DFT results

DFT-r2SCAN run on ordered Mn2FeGe0.5Si0.5 (P-4m2, tetragonal), As on the Ge site, 1 out of 4 (remark: doubtful: the run may have ended in a false, metastable or unconverged electronic or spin state) finished: density of states within about 0.4 eV of the Fermi level = 0.647 states/eV per atom, spin polarisation near the Fermi level = -4.32 %, net spin moment of the cell = 64.92 μB, largest spin moment on one atom = 3.388 μB
DFT-r2SCAN run on CoAl5 intermetallic (I4/mcm, tetragonal), neutral Al vacancy (9-fold site), 24-atom supercell finished: density of states within about 0.4 eV of the Fermi level = 0.331 states/eV per atom
DFT-PBEsol run on Nb4GaC3 (P63/mmc) finished: density of states within about 0.4 eV of the Fermi level = 0.294 states/eV per atom, shear modulus (Hill average) = 153.0 GPa, Young's modulus (Hill average) = 377.2 GPa, elastic constant C11 = 448.8 GPa, elastic constant C12 = 139.1 GPa, elastic constant C13 = 147.9 GPa
DFT-r2SCAN run on La3NiIr2Zn3 intermetallic (P-62m, hexagonal) finished: density of states within about 0.4 eV of the Fermi level = 0.550 states/eV per atom, energy of mixing from LaIrZn and LaNiZn in the P-62m structure = -16.37 meV/atom
TM run on NbWB (niobium tungsten boride) (P21/m, monoclinic) finished: density of states within about 0.4 eV of the Fermi level = 0.305 states/eV per atom
DFT-r2SCAN run on La2Pd4InAl3 (C222) finished: density of states within about 0.4 eV of the Fermi level = 0.633 states/eV per atom
DFT-r2SCAN run on Ba2PdCuN (barium palladium copper nitride) (P4/mmm, tetragonal) finished: density of states within about 0.4 eV of the Fermi level = 0.254 states/eV per atom
MS-B86bl run on HfTiMn4 (F-43m) (remark: doubtful) finished: density of states within about 0.4 eV of the Fermi level = 0.881 states/eV per atom, spin polarisation near the Fermi level = 23.99 %, largest spin moment on one atom = 1.124 μB
MVS run on Ta6Al7 intermetallic (R-3m, rhombohedral) finished: density of states within about 0.4 eV of the Fermi level = 0.542 states/eV per atom
BEEF-vdW run on Nb3Bi (Pm-3n), Sn substituting for Bi, 1 in 8 finished: density of states within about 0.4 eV of the Fermi level = 0.848 states/eV per atom
DFT-PBEsol run on Ba2SrGa intermetallic (P4/mmm, tetragonal), Rb on the Ba site, 1 out of 16 finished: density of states within about 0.4 eV of the Fermi level = 1.028 states/eV per atom
DFT-HSE06 run on ordered Ta0.375Nb0.625As0.375P0.625 (Cm, monoclinic), neutral Nb vacancy (next to 4 As and 2 P), 32-atom supercell finished: density of states within about 0.4 eV of the Fermi level = 0.305 states/eV per atom
DFT-PBEsol run on CuNi2GeO6 (R3), neutral Ni vacancy (site 1 of 2), 40-atom cell finished: density of states within about 0.4 eV of the Fermi level = 0.497 states/eV per atom, largest spin moment on one atom = 1.329 μB
DFT-r2SCAN run on TiMoAl6 intermetallic (P4/mmm, tetragonal), Si on the Al site (next to 8 Al and 4 Ti), 1 out of 24 finished: density of states within about 0.4 eV of the Fermi level = 0.316 states/eV per atom
HSE03 run on SrMo2Si2C (P4/mmm, tetragonal), P on the C site, 1 out of 4 finished: density of states within about 0.4 eV of the Fermi level = 0.361 states/eV per atom
r2SCAN+rVV10 run on Zr3NbCo8 intermetallic (R3m, rhombohedral), Ta on the Zr site (next to 12 Co, 1 Nb and 3 Zr), 16.7% Ta-doped finished: density of states within about 0.4 eV of the Fermi level = 1.237 states/eV per atom